DFT results

## CuAlF6 (space group P-3)
HSE06 results
remark: doubtful
highest spin magnetic moment among all atomic sites: 1.234 μB

## AlGaCu2S4 (space group I-4, no. 82)
PBEsol results
m_e*: 0.18 mₑ

## Au2Hf (space group I4/mmm, no. 139)
WC results
volume: 18.2 Å³ per atom

## BaGa2B2O7 (space group R32)
r²SCAN results
ΔE_f: -2.54 eV/atom

## In3BN2P2 (space group P3m1, no. 156), at a pressure of 3 GPa
TM results
volume: 16.4 Å³ per atom

## Ga2Rh3Mn (space group P-3m1, no. 164), ↑↑ spin arrangement
PBEsol results
computed band-gap energy: 0.00 eV

## BaSrCo4P8 (space group P4/mmm), +3% biaxial strain in the (001) plane
LDA results
volume: 16.9 Å³ per atom

## Zr2La2Se7 (space group Fd-3m, no. 227)
SevenNet-l3i5 (machine-learned potential) results
ΔE_f: -1.57 eV/atom